{"formula": "CdTlAs", "sg": "#62", "xc": "r²SCAN+rVV10", "volume [Å3/atom]": 25}